Calculated properties

DFT-PBEsol run on cubic ZnS (remark: doubtful: the k-mesh, or the interpolation on it, may be too coarse) finished: energy per atom referenced to form 1 in space group P63mc = -1.14 meV/atom
DFT (LDA) run on 3C-SiC finished: energy per atom referenced to form 1 in space group P63mc = 0.74 meV/atom